crystal, symmetry, case, functional, remark, energy relative to the P-3m1 order with 29% unlike pairs [meV/atom]
trigonal Pb2Bi2S5, No. 156, P3m1 order with 36% unlike pairs, HSE06, doubtful: it includes the strain energy of another functional's geometry, 23.99